{"formula": "amorphous SiO2", "case": "reaction Si-O + H2O → Si-OH + H-O of one molecule with one Si-O bond, mean over 3 typical bonds", "xc": "PBE0-D3(BJ) on r2SCAN+rVV10 geometries", "remark": "barely checked against measurements; a learned potential made the glass; probably about 0.2 eV too low, to judge by coupled cluster on molecules", "transition-state energy (relative to the free gas and the empty glass) [eV]": 1.33, "activation barrier (from the molecule's lowest state beside the bond) [eV]": 1.67}
{"formula": "a-Si3N4 surface bearing 4.3 NH2 groups and 4.3 NH groups per nm²", "case": "reaction [C4H7O2]* + Ru(EtCp)2 → EtCp* + [C4H7O2]Ru(EtCp) (Ru(EtCp)2 = bis(ethylcyclopentadienyl)ruthenium) at a full inhibitor layer of butanoic acid (bound by nPrCOOH + NH2* → C4H7O2* + NH3; 4.3 per nm²), surface cell area 1.16 nm²", "xc": "r2SCAN+rVV10", "remark": "not checked against measurements; from a constrained structure, not a true saddle; its edge-sharing tetrahedra may be unusually reactive; one patch of a glass that a learned potential made; the slab has a lower form", "transition-state energy (relative to the separated reactants) [eV]": 7.53, "activation barrier (from the adsorbed state) [eV]": 8.37}
{"formula": "clean Ru(0001)", "case": "reaction Hf(NMe2)4 → Hf(NMe2)3* + NMe2* (Hf(NMe2)4 = tetrakis(dimethylamido)hafnium) at a full inhibitor layer of diethyl sulfide (bound by Et2S → C2H5S* + C2H5*; 2.5 per nm²), less one molecule per cell,, surface cell area 1.57 nm²", "xc": "optB88-vdW//r2SCAN+rVV10", "remark": "not checked against measurements; the inhibitors move aside, over an unknown barrier; the top may be a constrained point on the way into the layer", "transition-state energy (relative to the separated reactants) [eV]": -0.67, "activation barrier (from the adsorbed state) [eV]": 0.69, "shift of the transition-state energy by the inhibitor (inhibited less uninhibited surface, each at its best site) [eV]": 1.89}
{"formula": "amorphous Al2O3 with 7.2 OH/nm²", "case": "reaction O-H* + MoCl5 → O-MoCl4* + HCl at a full inhibitor layer of ethanol (bound by EtOH + OH* → C2H5O* + H2O; 5.4 per nm²), less one molecule per cell,, surface cell area 1.11 nm²", "xc": "r2SCAN+rVV10", "remark": "not checked against measurements; from a constrained structure, not a true saddle; one patch of a glass that a learned potential made; the slab has a lower form", "transition-state energy (relative to the separated reactants) [eV]": 0.84, "activation barrier (from the adsorbed state) [eV]": 1.78, "shift of the transition-state energy by the inhibitor (inhibited less uninhibited surface, each at its best site) [eV]": 2.16}
{"formula": "bare W(110)", "case": "reaction [C5H7O2]* + MoOF4 → F* + [C5H7O2]MoOF3* at a full inhibitor layer of acetylacetone (enol) (bound by Hacac → C5H7O2* + ½ H2; 2.7 per nm²), 1.48 nm² cell", "xc": "optB88-vdW//r2SCAN+rVV10", "remark": "not checked against measurements; an unconfirmed saddle", "transition-state energy (relative to the separated reactants) [eV]": -0.15}